With r2SCAN+rVV10, we obtain for the reaction SiH3CH3(g) → SiH2CH3* + H* (dissociative adsorption) at neighbouring atoms of two dimers in one row (bare Si and bare Si) on 2×1 reconstruction of the clean Si(001) surface (periodic surface cell, 2.36 nm²) (remark: a state with two lone dangling bonds may have a lower, spin-polarized form) a formed Si-Si bond length in the final state (FS) of 2.34 Å and a length of the newly formed H-Si bond in the product of 1.49 Å.
Calculations on SiHMe3 adsorbed on fluorinated β-Ga2O3(010), with 2.9 terminal F and 8.7 bridging F per nm² (associative (non-dissociative) adsorption at 0.73 nm⁻²) with r2SCAN+rVV10 (remark: not checked against measurements; the surface is metastable, as it has a lower form; at best metastable, as a reacted form is lower in r2SCAN+rVV10) yield an adsorption energy, defined as E(adsorbate/surface) − E(surface) − E(free adsorbate) of -1.20 eV.
Calculations on indium-site zinc in c-In₂O₃ (charge +1, spin 1, on the In site with 6 O at a mean 2.19 Å, about C2 symmetry, nucleus: In with 6 O at 2.15 to 2.26 Å, 2.26 Å from the atom with the most spin, mean of 2 alike) with DD-PBE0 on HSE06 geometries (remark: a lower, rearranged state exists) yield an indium-115 quadrupole coupling constant eQV_zz/h of 169 MHz and a net unpaired spin inside the atomic Voronoi polyhedron of -0.005 electrons.
With rev-vdW-DF2, we obtain for SiH₂F₂_ads → SiHF₂_ads + H_ads on silicon-terminated tetragonal WSi₂(112) (remark: this method missed its lab check) a transition-state energy relative to the adsorbed reactant of 0.40 eV and a saddle-point energy with respect to the gaseous reactant of 0.16 eV.